Relaxed structures from a DFT study of Mg on Al's site at the Al core of the 30° Shockley partial in AlSb (F-43m)

They can include metastable forms and reference structures, such as a clean host or a free molecule. Learned potentials proposed many of the starting structures, and made any amorphous part.

The defect in the dipole's cell (Al287MgSb288, charge +1), relaxed in r2SCAN:
576
Lattice="23.3494 -21.4254 1.0394 22.1577 21.4254 -0.9375 0 0 17.4789" pbc="T T T"
Sb 13.611 10.249 -0.402
Al 16.153 11.137 -0.265
Al 31.292 11.138 -0.323
Sb 18.73 6.681 -0.21
Sb 26.309 6.67 -0.169
Al 21.256 7.566 -0.172
Al 28.818 7.564 -0.23
Sb 21.226 10.239 -0.191
Sb 28.788 10.232 -0.237
Al 23.749 11.125 -0.184
Sb 16.174 13.817 -0.244
Sb 23.752 13.8 -0.15
Al 18.712 14.702 -0.162
Al 26.269 14.69 -0.181
Sb 23.871 3.105 -0.081
Al 18.8 4.011 -0.135
Al 26.38 3.999 -0.107
Sb 18.776 17.382 -0.071
Sb 26.299 17.364 -0.101
Al 21.316 18.276 -0.045
Sb 14.118 -0.488 0.137
Sb 21.5 -0.451 0.069
Al 24.013 0.435 0.059
Al 16.573 0.458 0.051
Sb 34.345 -3.958 0.35
Al 14.142 -3.168 0.298
Al 29.271 -3.132 0.26
Al 11.683 -6.864 0.498
Al 34.403 -6.633 0.505
Sb 11.712 -4.236 0.506
Sb 9.136 -7.633 0.644
Al 6.642 -3.15 0.769
Mg 36.98 -3.17 0.862
Sb 6.694 -0.458 0.928
Al 4.245 0.484 1.039
Sb 44.882 -0.465 1.166
Al 42.38 0.444 1.227
Sb 37.377 -0.415 1.262
Sb 4.608 3.14 1.315
Al 7.177 4.009 1.391
Sb 7.238 6.688 1.493
Al 37.646 4.127 1.568
Sb 37.633 6.778 1.637
Al 35.131 0.763 1.721
Al 9.791 7.544 1.701
Sb 12.44 3.073 1.825
Sb 35.104 3.361 1.804
Al 32.587 7.616 1.819
Sb 32.571 10.276 1.84
Al 12.344 11.179 1.756
Sb 14.911 6.681 1.868
Sb 30.092 6.691 1.95
Sb 17.429 10.243 1.931
Sb 10.435 -0.669 1.994
Al 14.968 4.005 1.953
Al 30.138 4.023 1.999
Sb 22.524 6.672 2.021
Al 17.447 7.567 1.96
Al 25.042 7.56 2.013
Sb 25.01 10.231 1.997
Al 19.959 11.131 1.991
Al 27.525 11.118 1.955
Sb 19.975 13.807 2.023
Sb 27.519 13.787 1.985
Al 22.502 14.697 2.045
Sb 20.077 3.113 2.072
Sb 27.649 3.105 2.083
Al 22.596 4.001 2.089
Sb 22.56 17.374 2.131
Al 25.082 18.28 2.11
Sb 25.324 -0.459 2.24
Sb 32.862 -0.451 2.236
Al 20.241 0.446 2.25
Al 27.837 0.435 2.212
Sb 17.734 -0.449 2.295
Al 12.82 0.448 2.253
Sb 20.402 -18.297 2.382
Al 22.925 -17.389 2.35
Sb 22.994 -14.713 2.436
Al 25.523 -13.824 2.448
Al 22.995 -6.685 2.45
Sb 22.93 -4.012 2.379
Al 17.878 -3.121 2.405
Al 25.451 -3.13 2.388
Al 17.994 -13.783 2.493
Sb 17.983 -11.118 2.527
Sb 25.547 -11.145 2.481
Al 28.08 -10.262 2.53
Al 20.502 -10.238 2.48
Sb 20.473 -7.567 2.464
Sb 28.074 -7.581 2.503
Al 15.421 -6.702 2.547
Sb 15.377 -4.029 2.498
Sb 30.556 -4.007 2.497
Al 33.105 -3.146 2.517
Al 30.61 -6.696 2.579
Al 10.398 -3.282 2.616
Sb 33.167 -11.185 2.689
Al 12.935 -10.28 2.672
Sb 12.921 -7.62 2.708
Sb 35.717 -7.547 2.725
Al 7.871 -6.754 2.84
Sb 7.886 -4.092 2.902
Al 38.278 -6.696 2.991
Al 8.159 0.457 2.998
Sb 38.37 -4.038 3.107
Al 40.884 -3.165 3.19
Sb 3.076 -0.463 3.232
Al 0.584 0.456 3.291
Sb 41.08 -0.467 3.389
Al 38.62 0.551 3.437
Sb 8.501 3.081 3.56
Sb 38.817 3.2 3.75
Al 11.079 3.908 3.943
Sb 11.075 6.611 3.916
Al 36.379 7.62 3.853
Al 33.813 4.147 4.018
Sb 33.848 6.79 4.007
Al 13.609 7.551 4.028
Sb 13.611 10.246 3.967
Al 31.304 11.144 4.038
Al 28.823 7.575 4.138
Sb 28.795 10.243 4.129
Al 16.156 11.12 4.113
Sb 16.18 13.797 4.137
Sb 16.256 3.112 4.179
Sb 31.378 3.141 4.205
Al 18.791 4 4.237
Sb 18.724 6.673 4.16
Sb 26.315 6.674 4.195
Al 21.252 7.561 4.198
Sb 21.229 10.236 4.176
Al 23.753 11.126 4.185
Sb 23.766 13.803 4.216
Al 18.714 14.695 4.212
Al 26.286 14.697 4.187
Sb 23.873 3.107 4.282
Al 26.379 4.003 4.259
Sb 18.801 17.375 4.319
Sb 26.342 17.376 4.264
Al 21.327 18.277 4.338
Sb 21.54 -0.456 4.422
Sb 29.079 -0.466 4.438
Al 16.409 0.45 4.446
Al 24.043 0.438 4.406
Al 31.563 0.484 4.391
Sb 24.166 -18.291 4.529
Al 26.703 -17.387 4.546
Al 19.185 -17.365 4.587
Sb 26.78 -14.712 4.637
Al 21.745 -13.808 4.629
Sb 24.261 -7.575 4.644
Sb 19.149 -4.018 4.585
Sb 26.726 -4.02 4.6
Al 21.66 -3.126 4.555
Al 29.254 -3.14 4.647
Sb 13.88 -0.469 4.562
Sb 19.224 -14.693 4.668
Al 29.321 -13.829 4.707
Sb 21.755 -11.134 4.663
Sb 29.357 -11.147 4.728
Al 24.281 -10.251 4.662
Al 16.722 -10.249 4.726
Sb 16.697 -7.582 4.717
Al 19.209 -6.689 4.651
Al 26.791 -6.698 4.674
Al 14.098 -3.138 4.671
Sb 14.212 -11.154 4.823
Al 31.899 -10.264 4.848
Sb 31.912 -7.568 4.792
Sb 34.478 -3.936 4.786
Al 11.624 -6.691 4.875
Al 34.452 -6.647 4.888
Sb 11.591 -3.995 4.888
Sb 9.129 -7.615 5.009
Al 6.709 -3.157 5.133
Al 37.07 -3.171 5.242
Sb 6.973 -0.475 5.238
Al 4.443 0.453 5.37
Sb 44.802 -0.462 5.545
Sb 37.342 -0.469 5.592
Al 42.303 0.457 5.607
Sb 4.639 3.125 5.673
Al 7.196 4.001 5.74
Sb 7.249 6.683 5.85
Al 37.636 4.129 5.974
Sb 37.626 6.778 6.033
Al 9.796 7.543 6.064
Al 12.347 11.163 6.13
Al 35.093 0.719 6.157
Sb 12.401 3.045 6.218
Sb 35.106 3.324 6.195
Sb 14.899 6.661 6.241
Al 32.575 7.63 6.211
Sb 32.566 10.286 6.21
Al 14.947 3.978 6.332
Sb 30.081 6.698 6.322
Al 17.441 7.548 6.332
Sb 17.432 10.224 6.302
Al 27.526 11.113 6.325
Sb 20.084 3.11 6.437
Al 30.115 4.032 6.391
Sb 22.528 6.67 6.387
Al 25.045 7.557 6.38
Sb 25.011 10.227 6.365
Al 19.962 11.12 6.359
Sb 19.984 13.797 6.388
Sb 27.516 13.781 6.36
Al 22.511 14.694 6.409
Sb 27.629 3.107 6.456
Al 22.601 3.999 6.457
Sb 22.582 17.371 6.496
Al 25.1 18.285 6.468
Sb 17.762 -0.456 6.595
Sb 25.281 -0.464 6.616
Sb 32.818 -0.467 6.626
Al 20.263 0.444 6.581
Al 27.78 0.437 6.596
Al 22.916 -17.387 6.724
Sb 20.389 -18.293 6.761
Sb 22.988 -14.711 6.807
Al 25.516 -13.817 6.82
Sb 20.468 -7.571 6.841
Al 22.989 -6.69 6.823
Sb 15.378 -4.036 6.838
Sb 22.921 -4.017 6.756
Al 17.877 -3.126 6.757
Al 25.44 -3.134 6.764
Al 12.668 0.428 6.806
Al 17.989 -13.788 6.872
Sb 17.978 -11.122 6.906
Sb 25.546 -11.141 6.851
Al 28.081 -10.261 6.903
Al 20.498 -10.242 6.854
Sb 28.075 -7.581 6.874
Al 15.425 -6.707 6.902
Sb 30.574 -4.013 6.862
Al 33.124 -3.144 6.927
Al 12.933 -10.285 7.008
Sb 12.923 -7.627 7.002
Al 30.613 -6.7 6.955
Sb 33.168 -11.185 7.057
Sb 35.714 -7.564 7.115
Al 7.867 -6.766 7.218
Al 10.375 -3.278 7.191
Al 38.262 -6.703 7.346
Sb 7.867 -4.107 7.307
Sb 38.304 -4.012 7.467
Al 40.869 -3.144 7.536
Sb 3.115 -0.454 7.521
Al 0.614 0.459 7.6
Al 8.003 0.486 7.552
Sb 10.371 -0.662 7.808
Sb 41.019 -0.457 7.779
Al 38.515 0.487 7.908
Sb 8.464 3.113 7.949
Sb 38.788 3.154 8.137
Al 36.359 7.642 8.24
Al 11.057 3.924 8.324
Sb 11.066 6.622 8.289
Sb 13.613 10.243 8.339
Al 33.82 4.117 8.427
Sb 33.841 6.772 8.376
Al 13.607 7.55 8.399
Al 31.291 11.139 8.41
Sb 16.278 3.111 8.546
Sb 18.735 6.671 8.527
Al 28.815 7.566 8.519
Sb 21.233 10.232 8.546
Sb 28.786 10.233 8.503
Al 16.156 11.124 8.47
Sb 16.184 13.807 8.489
Sb 31.368 3.141 8.571
Al 18.804 4.003 8.604
Al 26.373 4 8.641
Sb 26.306 6.67 8.569
Al 21.26 7.56 8.567
Al 23.755 11.12 8.555
Sb 23.759 13.795 8.587
Al 18.723 14.694 8.572
Al 26.275 14.687 8.557
Sb 26.309 17.362 8.637
Sb 23.866 3.104 8.658
Sb 18.794 17.374 8.661
Al 21.332 18.28 8.69
Sb 21.495 -0.453 8.802
Sb 29.037 -0.469 8.792
Al 24.006 0.435 8.788
Al 16.576 0.456 8.79
Al 31.508 0.481 8.764
Sb 24.176 -18.292 8.889
Al 26.714 -17.39 8.902
Al 21.64 -3.123 8.924
Sb 14.12 -0.489 8.876
Al 19.156 -17.385 8.966
Sb 19.213 -14.71 9.043
Sb 26.785 -14.715 8.997
Al 21.735 -13.818 9.002
Sb 21.752 -11.143 9.034
Al 24.277 -10.257 9.034
Sb 24.26 -7.582 9.013
Al 19.195 -6.685 9.023
Al 26.788 -6.701 9.043
Sb 19.128 -4.012 8.957
Sb 26.73 -4.025 8.964
Al 14.142 -3.168 9.037
Al 29.257 -3.138 9.014
Al 29.327 -13.841 9.07
Sb 29.358 -11.156 9.096
Al 16.709 -10.244 9.099
Sb 16.679 -7.575 9.09
Sb 14.188 -11.12 9.198
Al 31.899 -10.27 9.22
Sb 31.908 -7.574 9.167
Al 11.683 -6.864 9.236
Sb 11.712 -4.236 9.245
Sb 34.465 -3.937 9.185
Al 34.446 -6.645 9.272
Sb 9.135 -7.632 9.379
Al 6.65 -3.151 9.507
Al 37.029 -3.077 9.637
Sb 6.697 -0.459 9.663
Al 4.248 0.485 9.772
Sb 44.876 -0.461 9.883
Al 42.372 0.449 9.943
Sb 37.169 -0.403 10.062
Sb 4.611 3.14 10.052
Al 7.179 4.008 10.13
Sb 7.239 6.687 10.232
Al 37.576 4.094 10.356
Sb 37.62 6.752 10.394
Al 9.791 7.541 10.441
Al 12.346 11.16 10.502
Sb 12.441 3.071 10.564
Sb 35.071 3.264 10.573
Sb 14.912 6.676 10.607
Al 32.57 7.642 10.571
Sb 32.563 10.296 10.579
Sb 10.435 -0.67 10.733
Al 14.969 4.001 10.693
Sb 30.085 6.689 10.695
Al 17.451 7.555 10.694
Sb 17.437 10.228 10.66
Sb 25.011 10.229 10.739
Al 19.965 11.124 10.726
Al 27.526 11.118 10.697
Sb 27.52 13.788 10.726
Sb 20.078 3.111 10.815
Sb 27.641 3.108 10.83
Al 22.597 3.998 10.833
Al 30.138 4.017 10.782
Sb 22.526 6.67 10.763
Al 25.044 7.558 10.756
Sb 19.983 13.801 10.757
Al 22.509 14.694 10.779
Al 25.092 18.28 10.845
Sb 32.732 -0.466 10.93
Sb 22.573 17.371 10.862
Sb 25.283 -0.464 10.981
Sb 17.738 -0.449 11.035
Al 12.822 0.446 10.992
Al 20.247 0.445 10.992
Al 27.782 0.437 10.969
Sb 20.399 -18.298 11.123
Al 22.922 -17.391 11.087
Sb 22.916 -4.019 11.115
Al 17.878 -3.12 11.145
Al 25.432 -3.135 11.123
Sb 22.991 -14.716 11.175
Al 17.975 -13.797 11.241
Al 25.52 -13.827 11.187
Sb 25.544 -11.15 11.22
Al 20.494 -10.246 11.22
Sb 20.466 -7.575 11.204
Sb 28.067 -7.59 11.242
Al 22.986 -6.691 11.188
Sb 15.377 -4.027 11.238
Sb 30.554 -4.024 11.232
Sb 17.976 -11.129 11.269
Al 28.077 -10.269 11.27
Al 15.42 -6.7 11.288
Al 30.6 -6.704 11.327
Al 33.083 -3.104 11.299
Sb 33.166 -11.188 11.431
Al 12.931 -10.273 11.416
Sb 12.919 -7.614 11.449
Al 10.4 -3.282 11.357
Al 35.05 0.718 11.367
Sb 35.718 -7.568 11.486
Al 7.872 -6.755 11.578
Sb 7.887 -4.092 11.642
Al 38.27 -6.714 11.705
Al 8.157 0.455 11.737
Sb 38.328 -4.03 11.775
Al 40.891 -3.153 11.895
Sb 3.078 -0.463 11.961
Al 0.586 0.457 12.014
Sb 41.141 -0.477 12.113
Al 38.647 0.405 12.204
Sb 8.5 3.079 12.299
Sb 38.806 3.105 12.476
Al 36.363 7.629 12.595
Al 11.078 3.906 12.682
Sb 11.074 6.608 12.655
Sb 33.829 6.823 12.745
Sb 13.612 10.237 12.711
Al 33.862 4.186 12.768
Al 13.609 7.545 12.768
Al 16.159 11.108 12.831
Al 31.3 11.154 12.781
Sb 16.188 13.779 12.844
Sb 16.257 3.112 12.92
Sb 31.424 3.109 12.939
Sb 18.724 6.673 12.901
Sb 26.315 6.673 12.94
Al 21.253 7.562 12.939
Al 28.823 7.575 12.884
Sb 21.229 10.237 12.918
Sb 28.793 10.245 12.873
Al 23.753 11.127 12.926
Al 18.717 14.69 12.942
Al 26.284 14.698 12.927
Sb 23.874 3.107 13.029
Al 18.792 4 12.979
Al 26.381 4.001 13.009
Sb 23.764 13.804 12.958
Sb 18.8 17.367 13.029
Sb 26.34 17.378 13.006
Al 31.516 0.417 13.134
Al 21.326 18.273 13.057
Sb 21.539 -0.455 13.171
Sb 29.02 -0.467 13.18
Al 24.041 0.438 13.164
Al 16.412 0.45 13.187
Sb 24.168 -18.292 13.263
Al 19.151 -17.393 13.324
Al 26.704 -17.388 13.283
Sb 19.149 -4.017 13.326
Sb 26.704 -4.032 13.326
Al 21.659 -3.125 13.296
Sb 13.882 -0.467 13.302
Sb 19.215 -14.715 13.405
Sb 26.781 -14.713 13.375
Al 21.735 -13.821 13.368
Al 29.321 -13.829 13.446
Sb 21.748 -11.145 13.402
Al 24.273 -10.259 13.401
Sb 24.251 -7.584 13.382
Al 19.209 -6.687 13.391
Al 26.779 -6.706 13.411
Al 14.1 -3.136 13.412
Al 29.22 -3.136 13.366
Sb 29.358 -11.147 13.467
Al 16.721 -10.246 13.465
Sb 16.697 -7.579 13.456
Sb 31.915 -7.567 13.532
Sb 34.483 -3.914 13.53
Sb 14.213 -11.146 13.563
Al 31.899 -10.262 13.59
Al 11.623 -6.686 13.616
Al 34.451 -6.624 13.635
Sb 11.591 -3.992 13.63
Sb 9.127 -7.608 13.751
Al 6.708 -3.158 13.874
Al 37.095 -3.14 13.975
Sb 6.968 -0.475 13.978
Al 35.124 0.703 13.995
Al 4.435 0.452 14.109
Sb 44.835 -0.468 14.276
Al 42.346 0.448 14.342
Sb 37.444 -0.492 14.414
Sb 4.636 3.123 14.413
Al 7.194 3.998 14.479
Sb 7.247 6.68 14.589
Al 37.612 4.108 14.671
Sb 37.632 6.763 14.752
Al 9.795 7.541 14.802
Sb 35.131 3.231 14.882
Al 32.57 7.649 14.944
Al 12.343 11.171 14.867
Sb 12.4 3.046 14.957
Sb 14.899 6.662 14.983
Sb 17.425 10.235 15.04
Sb 32.563 10.302 14.955
Al 14.946 3.979 15.072
Al 30.146 4.015 15.1
Sb 22.527 6.672 15.131
Sb 30.087 6.688 15.061
Al 17.438 7.557 15.071
Al 25.044 7.559 15.122
Sb 25.009 10.23 15.107
Al 19.957 11.126 15.099
Al 27.524 11.115 15.067
Sb 19.976 13.803 15.131
Sb 27.513 13.783 15.102
Al 22.503 14.697 15.149
Sb 20.083 3.114 15.181
Sb 27.649 3.106 15.199
Al 22.601 4.001 15.2
Sb 22.566 17.374 15.233
Al 25.088 18.285 15.207
Sb 17.763 -0.454 15.338
Sb 32.973 -0.409 15.262
Al 20.263 0.447 15.328
Sb 25.292 -0.461 15.376
Al 27.795 0.436 15.359
Sb 20.396 -18.297 15.489
Al 22.917 -17.388 15.458
Sb 22.989 -14.713 15.544
Sb 22.924 -4.016 15.496
Al 17.88 -3.124 15.499
Al 25.443 -3.133 15.502
Al 12.666 0.429 15.545
Al 17.986 -13.79 15.603
Al 25.516 -13.818 15.558
Sb 17.981 -11.123 15.642
Sb 25.543 -11.143 15.588
Al 28.077 -10.262 15.64
Al 20.499 -10.241 15.592
Sb 20.469 -7.57 15.58
Sb 28.07 -7.583 15.608
Al 15.427 -6.704 15.641
Al 22.99 -6.689 15.563
Sb 15.38 -4.033 15.578
Sb 30.537 -4.008 15.564
Al 33.057 -3.085 15.617
Al 12.933 -10.278 15.745
Sb 12.924 -7.62 15.742
Al 30.604 -6.692 15.686
Sb 33.167 -11.189 15.797
Sb 35.718 -7.561 15.851
Al 10.373 -3.277 15.933
Al 7.865 -6.766 15.963
Al 38.284 -6.721 16.05
Sb 7.864 -4.106 16.051
Sb 38.349 -4.08 16.115
Al 40.864 -3.171 16.248
Sb 3.114 -0.455 16.266
Al 0.613 0.455 16.35
Al 7.999 0.485 16.292
Sb 10.368 -0.661 16.548
Sb 41.111 -0.483 16.519
Al 38.652 0.51 16.591
Sb 8.462 3.112 16.69
Sb 38.824 3.177 16.828
Sb 11.065 6.623 17.028
Al 36.371 7.645 16.95
Al 11.055 3.925 17.064
Al 33.855 4.113 17.054
Sb 33.856 6.769 17.092
Al 13.604 7.556 17.139
Sb 16.277 3.113 17.286
Sb 31.405 3.139 17.297
Al 31.649 0.479 17.42
Sb 29.14 -0.456 17.529
Sb 24.172 -18.294 17.628
Al 26.709 -17.394 17.642
Al 19.18 -17.369 17.694
Sb 26.78 -14.719 17.736
Al 21.746 -13.809 17.739
Sb 19.134 -4.01 17.698
Sb 26.74 -4.015 17.703
Al 21.648 -3.122 17.667
Sb 19.227 -14.696 17.774
Al 29.321 -13.848 17.809
Sb 29.348 -11.166 17.834
Sb 21.759 -11.135 17.772
Al 16.713 -10.241 17.833
Al 24.284 -10.249 17.772
Sb 16.683 -7.572 17.829
Sb 24.267 -7.574 17.752
Al 19.199 -6.682 17.762
Al 26.796 -6.693 17.78
Sb 14.193 -11.117 17.931
Sb 31.888 -7.596 17.896
Al 31.885 -10.283 17.956
